Calculated properties

Calculations on AlN (wurtzite), Dy content 33.3% of cation sites (zero stress, one Al₃₂Dy₁₆N₄₈ special quasirandom structure (SQS), single-domain) with r²SCAN+rVV10 (remark: not checked against measurements) yield a piezoelectric constant e33 of 1.96 C/m², a piezoelectric constant e31 of -0.77 C/m², a piezoelectric constant e15 of -0.41 C/m² and a piezoelectric constant e31,f of a clamped film of -1.79 C/m².
With r²SCAN with HSE06 band edges, we obtain for Sb substituting for Ta in LiNbO3-type LiTaO₃ a zero phonon line (hole capture at charge -2) of 4.09 eV, a relaxation energy (hole capture at charge -2) of 1.13 eV, a mean phonon energy (hole capture at charge -2) of 75 meV, a lower bound on the Huang Rhys factor (hole capture at charge -2) of 15.1, a classical barrier to nonradiative capture (hole capture at charge -2) of 1.93 eV and an emission width at 300 K (hole capture at charge -2) of 0.73 eV.
With HSE, we obtain for missing N atom near the interface of a Si₄O₅N₂ film on Si(001) (d = 4.1 Å from interface 1 into a-Si₄O₅N₂, local coordination 3 × Si) (remark: one site in one model; the defect moves or rebonds away from this site) a net spin moment (charge state +1) of 0.00 μB and a shortest distance across the vacancy, Si-Si (charge state +1) of 2.88 Å.
With HSE06 on r²SCAN geometries, we obtain for an O atom (bonded to 1 In, 1 Ga and 1 Zn; 3.52 Å from the defect) at interstitial H (charge -1; as a hydroxyl; nearest metals In at 2.5 Å, Zn at 2.6 Å, In at 2.6 Å, Ga at 2.8 Å and Zn at 2.8 Å) in amorphous InGaZnO₄ cooled from the melt at 3 K/ps (remark: such values missed their lab check; a learned potential made the glass; it may ionize in a larger cell; metals trap two of the electrons, and in HSE06 such forms are almost never as stable as charge +1) a quadrupole coupling C_Q of ¹⁷O of -2.40 MHz.
Calculations on the reaction Al(C2H5)3Br* → Al(C2H5)2Br* + C2H5* on Al-terminated Al3Ta(110) with harmonic transition-state theory on r²SCAN+rVV10//rev-vdW-DF2 (remark: the same calculation in rev-vdW-DF2 missed its lab check on barriers; only an estimate, as no saddle converged) yield a log10 of the forward rate constant in s⁻¹ (200 °C) of 7.6, a log10 of the forward rate constant in s⁻¹ (300 °C) of 8.6, a log10 of the forward rate constant in s⁻¹ (400 °C) of 9.2 and a log10 of the backward rate constant in s⁻¹ (300 °C, per site at unit coverages) of 2.5.
With ωB97M-V/SMD//B3LYP-D4 with no outer waters, we obtain for the aqueous conversion of [Mn(OH)2(H2O)4]⁺ (octahedral, quintet) to [Mn(OH)2(H2O)3]⁺ (square pyramidal, quintet) (stoichiometry completed with H₂O(l)) (remark: not checked against measurements) a standard Gibbs energy change at 25 °C of 8.3 kJ/mol.
Calculations on an In atom (bonded to 5 O at 2.01 to 2.24 Å) in a-InGaZnO (In:Ga:Zn = 4:1:1) (quenched structure 3, no defects) with r²SCAN (remark: such values missed their lab check, which had only other elements; a learned potential made the glass) yield a quadrupole coupling C_Q of ¹¹⁵In of -387 MHz and a field-gradient asymmetry η of 0.63.
Calculations on the aqueous cleavage of the Si-N bond of Si(NH2)2-NH in the ring Si(NH2)2NH(SiH2NH)2 (a cluster model of silicon nitride) by F⁻ (3 additional explicit water molecules, 1 M etchant, associative mechanism) with PBE0-D3(BJ)/SMD//B3LYP-D4 (remark: this method missed its lab check) yield a Gibbs energy of the reactant complex relative to the separated reactants (25 °C) of 23.0 kJ/mol, a Gibbs energy of the first intermediate relative to the separated reactants (adduct, 25 °C) of 51.1 kJ/mol, a Gibbs energy of the second transition state relative to the separated reactants (H transfer, 25 °C) of 70.5 kJ/mol, a Gibbs energy of the second intermediate relative to the separated reactants (adduct, 25 °C) of 69.1 kJ/mol, a Gibbs energy of the third intermediate relative to the separated reactants (adduct, 25 °C) of 70.0 kJ/mol and a Gibbs energy of the third transition state relative to the separated reactants (Si-N breaks, 25 °C) of 78.3 kJ/mol.
With HISS, we obtain for hafnium substituting for gallium together with added hydrogen near the amorphous Al₂O₃/amorphous InGaZnO₄ interface (z = 3.8 Å into amorphous InGaZnO₄, with z = 0 at interface 1) (remark: one site in one model; shallow levels aren't counted; includes a wider rearrangement of the stack) a stable charge across the gap of amorphous InGaZnO4 of 2 e.
With ωB97M-V//ωB97X-D3(BJ), we obtain for dissociative electron ionisation of isolated CF₃CH₂OH to OCH₂CF₃⁺ + H + 2e⁻ (cation rearranged) (parent molecule: 2,2,2-trifluoroethanol) a thermochemical threshold energy at 0 K of 12.25 eV.
Calculations on a surface Ti atom (bonded to H and 5 N; 0.1 Å below the adsorbate-free surface's top heavy atom; one of 2 alike) beside intact adsorbed SiH4 on clean TiN(100) surface (coverage = 0.86/nm2) with PBEsol ΔSCF on r²SCAN+rVV10 geometries (remark: its lab check passed, but had no case like this; its calibration, in a metal, may not carry over) yield a core-level Ti 2p3/2 binding energy (from the Fermi level, calibrated to one measured line) of 454.81 eV.
With r²SCAN, we obtain for Hf₀.₅Zr₀.₅O₂ in the tetragonal P42/nmc structure with Dy replacing 6.25% of the cations, charge-balanced by vacancies on 1.56% of the O sites (fully relaxed Hf₁₅Zr₁₅Dy₂O₆₃ supercell, one special quasi-random structure) (remark: the same calculation in r2SCAN+rVV10 missed its lab check) an energy relative to the polar Pca21 phase of 24.5 meV per formula unit.
With r²SCAN+rVV10, we obtain for S-site H in free-standing 1T-HfS₂ single layer (remark: a shallow level, mostly set by the cell's size; depends on the cell's size; such values missed their lab check) a transition level above valence band (+1/0) of 1.39 eV, a transition level below conduction band (+1/0) of 0.23 eV and a transition level relative to the vacuum level (+1/0) of -5.32 eV.
With LDA, we obtain for tetragonal P42/nmc HfO₂ (coherent with the (111) plane of the polar phase at +1% biaxial strain, in its own most stable orientation) (remark: the same calculation in r2SCAN+rVV10 missed its lab check) an energy relative to the polar Pca21 film of 67.2 meV per formula unit.
With HSE, we obtain for interstitial Ti in 4H-SiC [P63mc] (4H polytype, charge 0, spin 1, about Cs symmetry, nucleus: Si with 4 C at 1.87 to 1.98 Å and 1 Ti at 2.40 Å, 2.4 Å from the atom with the most spin) (remark: the ground state is unsure) a net spin on the atom (in its Voronoi cell) of 0.044 electrons, a net s spin on the atom (in its PAW sphere) of -0.003 electrons and a net d spin on the atom (in its PAW sphere) of 0.010 electrons.
Calculations on the unimolecular gas-phase decomposition of the rearranged Ta(SiH₃)F₄ monocation to Ta(SiH₃)F₃⁺ + F with ωB97M-V//ωB97X-D3(BJ) (remark: not checked against measurements) yield a dissociation energy at 0 K of 4.88 eV.
With HSE06-D3(BJ)//r²SCAN+rVV10, we obtain for the etch step (*Si)SiF3 + HCl(g) → *SiH + SiClF3(g) (HCl breaking the last Si-Si back bond; once the site has reacted with 2 F2) on Si(111), with one F on each top Si atom (1.15 nm² cell) (remark: an adsorbed atom starts beneath the surface; its k-points omit Γ, so the gap may be too wide) a calculated gap of the thin slab with its surface states (before the step) of 1.94 eV, a highest occupied level of the slab (before the step, relative to vacuum) of -7.45 eV and a lowest unoccupied level of the slab (before the step, relative to vacuum) of -5.51 eV.
With RPBE//rev-vdW-DF2, we obtain for the reaction Rh(Me-amd)* → Rh(CH3NC(CH3)NCH2)* + H* on Al/Rh-terminated RhAl(110) (Me-amd: N,N'-dimethylacetamidinate) (remark: the barrier may be too low, as DFT didn't follow the whole path) an activation barrier from the adsorbed reactant of 0.41 eV.
With rev-vdW-DF2, we obtain for HF(ads) on Rh(211) a zero-point energy change on adsorption of 0.03 eV, a net Bader charge on the adsorbate of -0.07 e, a work function change on adsorption (one adsorbate per 1.07 nm²) of 0.20 eV and a highest harmonic wavenumber of the adsorbate of 3337 cm-1.
With r²SCAN, we obtain for a vacancy of N next to interstitial H in wurtzite GaN [P63mc] (charge 0, Cs symmetry, local vibrational mode: the 3rd highest of 3, a bend or wag of H across its bonds to Ga and Ga) a share of the mode's kinetic energy (on the defect's H) of 0.67, a share of the mode's kinetic energy (on a nearby N, the highest in share of 4 such) of 0.12, a share of the mode's kinetic energy (on a nearby N, the 2nd highest in share of 4 such) of 0.11, a share of the mode's kinetic energy (on a nearby N, the 3rd highest in share of 4 such) of 0.03, a share of the mode's kinetic energy (on a nearby N, the 4th highest in share of 4 such) of 0.03 and an angle of the motion from the c axis (for the defect's H) of 8 degrees.
Calculations on Au dissolved interstitially in a-Si:H with 10% H (charge state q = -1, electron chemical potential at midgap, average over the cells' most stable sites) with HSE06 on r²SCAN geometries (remark: not checked against measurements; a learned potential made the glass) yield a solution energy (against a free Au atom) of -3.24 eV.
With ωB97M(2)//PBE0-D3(BJ), we obtain for the gas-phase reaction TiCp2Me2 → TiCpMe2 + Cp (remark: not checked against measurements) a bond dissociation enthalpy at 298 K of 351.1 kJ/mol.
Calculations on the etch step (*O)3Si(OH) + HF(g) → (*O)3SiF + H2O(g) (HF replacing OH) on amorphous SiO₂ with an OH coverage of 4.1 nm⁻² (Si site with initial Si–O bond lengths of 1.60, 1.63, 1.64 and 1.64 Å, cell area 1.45 nm²) with r²SCAN+rVV10 (remark: one patch of a glass that a learned potential made; one site of one small amorphous model; the surface is metastable, as it has a lower form) yield a length of the new Si-F bond in the product of 1.57 Å.
Calculations on a pair of chlorine atoms replacing neighboring sulfur atoms on opposite faces of a free-standing 2H-phase MoS₂ monolayer with HSE (remark: such values missed their lab check) yield a transition level above valence band (0/-1) of 2.45 eV, a transition level below conduction band (0/-1) of -0.23 eV and a transition level relative to the vacuum level (0/-1) of -3.93 eV.